DFT results

cubic NaBr(100)/trigonal TiS$_2$(0001) interface by r2SCAN+rVV10 with HSE06 band edges => VBO (NaBr − TiS$_2$) -0.729 eV, CBO (NaBr − TiS$_2$) 3.99 eV
cubic PbS(111)/InSe(0001) (P6$_3$/mmc) interface by r2SCAN+rVV10 with HSE06 band edges => VBO (PbS − InSe) 1.39 eV, CBO (PbS − InSe) 0.707 eV
α-SrTa$_2$O$_6$(001)/tetragonal CdZnTe$_2$(100) [zincblende (110)] interface by r2SCAN+rVV10 with HSE06 band edges => VBO (SrTa$_2$O$_6$ − CdZnTe$_2$) -3.01 eV, CBO (SrTa$_2$O$_6$ − CdZnTe$_2$) 0.259 eV
P4/nmm BiOI(001) on Pm-3m BaSnO3(100) by r2SCAN+rVV10 with HSE06 band edges => VBO (BiOI − BaSnO$_3$) -0.812 eV, CBO (BiOI − BaSnO$_3$) -1.39 eV
orthorhombic Ca$_2$Si(100)/hexagonal WSe$_2$(0001) interface by r2SCAN+rVV10 with HSE06 band edges => VBO (Ca$_2$Si − WSe$_2$) 1.25 eV, CBO (Ca$_2$Si − WSe$_2$) 0.510 eV
tetragonal MgF$_2$(101)/tetragonal FeF$_2$(101) interface by r2SCAN+rVV10 with HSE06 band edges => VBO (MgF$_2$ − FeF$_2$) -4.62 eV, CBO (MgF$_2$ − FeF$_2$) 1.30 eV
I41/a SrWO4(101) on Pnma SrCaSn(101) by r2SCAN+rVV10 with HSE06 band edges => VBO (SrWO$_4$ − SrCaSn) -5.03 eV, CBO (SrWO$_4$ − SrCaSn) 0.299 eV
α-CdP$_2$(110)/monoclinic Cu$_2$SnS$_3$(010) interface by r2SCAN+rVV10 with HSE06 band edges => VBO (CdP$_2$ − Cu$_2$SnS$_3$) -0.786 eV, CBO (CdP$_2$ − Cu$_2$SnS$_3$) 0.729 eV